Compound, Symmetry, System, Functional, Energy relative to the P3 order [meV/atom]
GeO₈Si₃, #149, P312 atomic arrangement with 38% mixed pairs, SevenNet-0+D3(BJ) (machine-learned potential), -0.708